We ran HSE06 on BeSO4 (I-4) and found that its computed minimum direct band gap is 9.35 eV and its bandgap calculated with spin–orbit coupling (SOC) is 9.14 eV.
We ran r2SCAN on CoNiCuGe (F-43m, no. 216) and found that its DOS at the Fermi level is 0.32 per eV per atom.
We ran r²SCAN shifted to the HSE06 gap on Na2CoCuH6 (P-3m1, no. 164) and found that its refractive index perpendicular to the c axis at 589 nm is 1.95 and its refractive index along the c axis at 589 nm is 2.84.
When Ga(SH)S (Pna21, no. 33) is calculated with r²SCAN shifted to the HSE06 gap, the static index of refraction (electronic only) is 2.14, the ion-clamped dielectric constant is 4.57, the n(589 nm) is 2.21, the optical birefringence (λ → ∞) is 0.055, the Δn at 589 nm is 0.042 and the reciprocal dispersive power is 20.
We ran r2SCAN on Ti4Ru5Al (P4/mmm, no. 123) (remark: metallic, and in good metals electrons carry most of the heat) and found that its Pugh's ratio B/G is 1.94, its P-wave velocity V_P is 6.75 km/s, its shear sound velocity is 3.73 km/s, its Debye sound velocity v_D is 4.15 km/s, its θ_Debye is 511 K and its κ_L,min is 1.3 W/m-K.
We ran r²SCAN+SOC on Na5WO4N (Cmc21) and found that its electronic band gap at the r2SCAN+SOC level is 3.71 eV.
When MgPtZn11 (C2/m, no. 12) is calculated with r2SCAN, the ρλ along the worst axis is 13.3 ×10⁻¹⁶ Ω m².
We ran r2SCAN on Sc4AgGaAl2 (R-3m) and found that its ρλ along the worst axis is 18.8 ×10⁻¹⁶ Ω m².
When PaVCo2H6 (R-3m, no. 166) is calculated with r2SCAN, the cobalt 3d occupation number per atom is 7.8, the normalized first moment of the occupied Co 3d projected density of states about E_F is -2.34 eV, the hydrogen 1s occupation number per atom is 1.1 and the normalized first moment of the occupied H 1s projected density of states about E_F is -6.29 eV.
When Ir4InSn6 (I-42m, no. 121) is calculated with r2SCAN, the Bader volume averaged over Ir sites is 22.8 Å^3, the Bader volume averaged over In sites is 21.5 Å^3 and the Bader volume averaged over Sn sites is 20.4 Å^3.
When MgW4Ir5 (P4/mmm, no. 123) is calculated with r2SCAN, the real part ε_1 of the complex permittivity for 633 nm light is 5.2 and the Im(ε) at 633 nm is 30.
When Cs2Ru(NO)(C2O4)Cl3 (P-1) is calculated with r2SCAN, the formation energy per atom is -1.34 eV/atom.
When Cr2Ni9Zn (P4/mmm, no. 123) is calculated with r2SCAN, the slope of ln(magnetic moment) vs. ln(volume) is 2.15 and the bulk modulus of elasticity is 191 GPa.
We ran r²SCAN+rVV10 on TlInSiS4 (Pnma, no. 62) (remark: elastically unstable) and found that its calculated density is 4.27 g/cm3. Measurements on TlInSiS4 (orthorhombic) find a density of 4.37 g/cm³.
We ran HSE06 on ordered K1.5Na0.5AgP (Pm, no. 6) and found that its computed bandgap energy is 1.63 eV.
We ran r²SCAN shifted to the HSE06 gap on Ac2Sn2O7 (Fd-3m, no. 227) and found that its photon energy hν at the 10 per micron onset of direct absorption is 5.09 eV, its direct-transition absorption coefficient α(589 nm) is 0.00 per μm and its limiting efficiency of a 0.5-micrometre-thick solar cell based on the direct absorption spectrum is 0.0 %.